Calculated properties

[r²SCAN+rVV10] K₃Gd(C₂O₄)₃·3H₂O (space group P1̄): G-modulus = 12.9 GPa, Young's modulus = 34.0 GPa, Poisson's ratio ν = 0.32, mass density = 2.71 g/cc, bulk modulus of elasticity = 30.5 GPa, universal anisotropy index A^U = 1.4
[r²SCAN+rVV10] KNiSe₃U (space group Cmcm): magnitude of ms(Ni) with SOC = 0.78 μ_B, magnitude of ms(U) with SOC = 1.77 μ_B, net spin moment μS from a spin-orbit calculation = 0.91 μB per formula unit
[DFT-r2SCAN] B₄Ca₂Ni₅ (space group C2/m) (remark: metallic, and in good metals electrons carry most of the heat): K/G = 1.96, vl = 6.65 km/s, transverse speed of sound = 3.66 km/s, average acoustic velocity = 4.08 km/s, characteristic Debye temperature Θ = 532 K, minimum lattice contribution to the thermal conductivity = 1.5 W m-1 K-1
[DFT-HSE06] Ag₃F₇Hf (space group Cm): calculated VBM–CBM gap = 3.5 eV
[DFT-r2SCAN] C₃Nb₂P₃Ta₄ (space group C2/c): P 3p orbital occupancy per atom = 3.7, phosphorus 3p band centre (filled states only, Fermi level at zero) = -4.58 eV
[DFT-r2SCAN] NiPt₂Rh (space group I4/mmm): nearest-neighbour Ni–Rh distance = 2.70 angstrom, nearest-neighbour spacing d(Pt–Pt) = 2.70 angstrom
[DFT-r2SCAN] Al₃Ge₂PtSc₃ (space group P6̄2m): Im ε_inter at ħω = 0.5 eV = 22, Im ε_inter at ħω = 0.75 eV = 13, Im ε_inter at ħω = 1 eV = 16, Im ε_inter at ħω = 1.25 eV = 22, Im ε_inter at ħω = 1.5 eV = 19, Im ε_inter at ħω = 2 eV = 21
[DFT-r2SCAN] Hf₃NbO (space group Pm3̄m): electronic density of states N(EF) with SO coupling = 0.48 per eV per atom, cohesive energy including spin-orbit coupling = 6.54 eV per atom
[DFT-r2SCAN] Zr8ON2 (space group C2/m): Im ε_inter at ħω = 0.5 eV = 51, Im ε_inter at ħω = 0.75 eV = 44, Im ε_inter at ħω = 1 eV = 32, Im ε_inter at ħω = 1.25 eV = 27, Im ε_inter at ħω = 1.5 eV = 23, Im ε_inter at ħω = 2 eV = 20
[DFT-r2SCAN] ordered Rb₀.₇₅Na₀.₂₅Pb (space group Cmcm): average QTAIM atomic volume of Rb = 35.1 Å^3, average QTAIM atomic volume of Na = 11.8 Å^3, average QTAIM atomic volume of Pb = 54.5 Å^3
[r²SCAN+rVV10] SrSn₂Cl₆·5H₂O (space group C2/c): 11 component of the elastic stiffness tensor in Voigt notation = 34.4 GPa, 12 component of the elastic stiffness tensor in Voigt notation = 12.8 GPa, 13 component of the elastic stiffness tensor in Voigt notation = 10.6 GPa, 22 component of the elastic stiffness tensor in Voigt notation = 33.1 GPa, 23 component of the elastic stiffness tensor in Voigt notation = 14.6 GPa, 33 component of the elastic stiffness tensor in Voigt notation = 48.3 GPa
[DFT-r2SCAN] Cr₆PtRh₅ (space group Immm): magnetic moment = 0.0 μB/atom
[DFT-r2SCAN] Au₃MoPd₁₂ (space group P4/mmm): resistivity–mean free path product along the worst axis = 25.2 ×10⁻¹⁶ Ω m², current spin polarisation P = 2 %
[r²SCAN+U] Mn₂O₅Yb (space group Pbam): distance to the convex hull = 0.0 meV atom⁻¹, mass density = 7.03 g/cc, ΔEf with SOC = -2.530 eV per atom; vs expt.: density = 6.94 g/cm³ (X-ray)
[r²SCAN+rVV10] At₆KRb₅ (space group C2/m): calculated VBM–CBM gap = 3.5 eV
[GW (G0W0 from r²SCAN)] Gd2S3-type yttrium(III) oxide: calculated VBM–CBM gap = 4.8 eV; vs expt.: Y2O3 (Ia-3): band gap = 5.6 eV (approximate value)
[r²SCAN+rVV10] C16H11BrI2Te (space group P-1): Vzz at the Te nucleus = -42.2 ×10²¹ V/m², EFG asymmetry parameter η at the Te site = 0.43, Vzz at the Br nucleus = 69.5 ×10²¹ V/m², EFG asymmetry parameter η at the Br site = 0.04, size of the Br NMR quadrupolar coupling CQ = 519 MHz, highest-frequency Br NQR line = 260 MHz
[DFT-r2SCAN] BaZrF6 (space group P21/c): 44 component of the elastic stiffness tensor in Voigt notation = 17.5 GPa, 55 component of the elastic stiffness tensor in Voigt notation = 27.2 GPa, 66 component of the elastic stiffness tensor in Voigt notation = 28.9 GPa, 15 component of the elastic stiffness tensor in Voigt notation = -13.1 GPa, 25 component of the elastic stiffness tensor in Voigt notation = 2.9 GPa, 35 component of the elastic stiffness tensor in Voigt notation = -1.0 GPa
[r²SCAN+rVV10] ScSe₄Te (space group C2/m): N_3d(EF) of Sc in states/(eV·Sc atom) = 0.21, N_5s(EF) of Te in states/(eV·Te atom) = 0.27, N_5p(EF) of Te in states/(eV·Te atom) = 0.047, N_4p(EF) of Se in states/(eV·Se atom) = 0.53
[DFT-r2SCAN] Ba₂Ga₂Zn₁₅ (space group R3̄m): nearest-neighbour spacing d(Ga–Ga) = 2.59 angstrom, nearest-neighbour spacing d(Zn–Zn) = 2.63 angstrom, nearest-neighbour Ba–Ga distance = 3.23 angstrom
[r²SCAN+rVV10] Cl₈KNpSn₂ (space group P1̄): effective density of states for holes at T = 300 K = 1.1e+21 cm^-3, spacing between the uppermost valence band and the next one of like spin = 0.08 eV, absolute VBM↑–VBM↓ separation = 1.43 eV
[DFT-HSE06] Ba₆Cl₃S₂Sb (space group C2/m): calculated VBM–CBM gap = 0.0 eV
[DFT-r2SCAN] MgAg2In2 (space group P-3m1): Ag 4d orbital occupancy per atom = 9.8, silver 4d band centre (filled states only, Fermi level at zero) = -5.88 eV, In 5s orbital occupancy per atom = 1.3, indium 5s band centre (filled states only, Fermi level at zero) = -6.21 eV, In 5p orbital occupancy per atom = 2.6, indium 5p band centre (filled states only, Fermi level at zero) = -3.28 eV
[DFT-HSE06] CaEu₃Nb₂O₉ (space group P3̄m1): calculated direct band gap = 1.72 eV
[DFT-r2SCAN] CSe₃Y₄ (space group Cmmm): reflectance trough wavelength = 410 nm, dip reflectivity R_dip = 21 %
[r²SCAN+rVV10] SY₃Zn (space group Pnma): volume = 25 Å3/atom
[DFT-r2SCAN] Bi₆Ca₄Rh₇ (space group Im3̄m): DOS at the Fermi level = 0.36 per eV per atom
[DFT-r2SCAN] NiPd2AuAl4 (space group R-3m): Im ε_inter at ħω = 0.5 eV = 20, Im ε_inter at ħω = 0.75 eV = 5.4, Im ε_inter at ħω = 1 eV = 3.6, Im ε_inter at ħω = 1.25 eV = 3.9, Im ε_inter at ħω = 1.5 eV = 3.3, Im ε_inter at ħω = 2 eV = 9.8
[r²SCAN shifted to the HSE06 gap] α-B₂CuO₆Sr₂: optical absorption edge at 1 μm⁻¹ (direct transitions only) = 4.46 eV, calculated onset–gap separation (E_onset − E_gap) = 0.70 eV, optical absorption edge at 10 μm⁻¹ (direct transitions only) = 4.59 eV, direct absorption coefficient at 589 nm = 0.00 per μm, limiting efficiency of a 0.5-micrometre-thick solar cell based on the direct absorption spectrum = 0.0 %
[DFT-r2SCAN] GaNbPd₆ (space group P4/mmm): bare conduction-electron plasma energy Ep = 2.47 eV, smallest eigenvalue of the unscreened plasma frequency tensor = 2.42 eV, energy of the lowest-lying plasmon = 20.79 eV, solar absorptance of an opaque sample = 37 %, light transmittance τv of a 10 nm layer = 10 %, energy width ΔE of the hyperbolic window = 0.00 eV
[DFT-r2SCAN] Li2Ag2TiS4 (space group I-42m): energy separation ΔE to the next valence band = 0.55 eV
[DFT-r2SCAN] HfSnTi (space group P6₃/mmc): formation energy per atom = -0.4 eV per atom